{"formula": "the first transition state in the aqueous cleavage of the Si-Si bond of SiH-Si across the dimer of a nine-atom cage cut from Si(100) and capped with H (a cluster model of silicon) by F⁻", "case": "3 further explicit waters, etchant at 1 mol/L, associative path; at this point: Si-F forms", "xc": "B3LYP-D4/C-PCM", "Si-Si distance (bond to the leaving group) [Å]": 2.449, "magnitude of the imaginary frequency [cm-1]": 111, "Si-F distance (forming bond) [Å]": 2.264, "angle between the forming bond and the bond to the leaving group [degrees]": 175}
{"formula": "amorphous Si3N4 surface with 4.3 NH2 nm⁻² and 4.3 NH nm⁻²", "case": "reaction C3H7Cl2Si* + H2 → C3H8Cl2Si + H* at a full inhibitor layer of trichloro(propyl)silane (bound by Si(nPr)Cl3 + H* → SiC3H7Cl2* + HCl; 2.6 per nm²), 1.16 nm² periodic slab model", "xc": "rev-vdW-DF2//r²SCAN+rVV10", "remark": "r2SCAN+rVV10 missed its lab check on layers' densities and losses; a higher saddle may lie on the way; its edge-sharing tetrahedra may be unusually reactive; one patch of a glass that a learned potential made; the slab has a lower form", "activation barrier (from the adsorbed state) [eV]": 1.99, "transition-state energy (relative to the separated reactants) [eV]": 1.94}
{"formula": "F at the coincidence interface of Mo(110) with Si-terminated 3C-SiC(111)", "case": "one solute atom per 0.84 nm², matched at 6:5 surface cells, rotated by 19.5°, SiC strained by 2.3% and 0.2%", "xc": "r²SCAN", "remark": "not checked against measurements; an idealized interface, with no sites tried inside the SiC", "free-surface segregation energy from a substitutional site in bulk Mo (negative if bound) (solute on the Mo fracture surface) [eV]": -5.99}
{"formula": "gaseous Hf(OMe)4(OMe2)", "xc": "PBE0-D3(BJ)", "dipole moment [D]": 1.33, "HOMO energy [eV]": -7.15, "calculated HOMO-LUMO gap [eV]": 6.90, "zero-point energy [kJ/mol]": 648.4, "standard entropy at 298 K [J/(mol K)]": 650, "harmonic wavenumber of the strongest infrared band [cm-1]": 1199}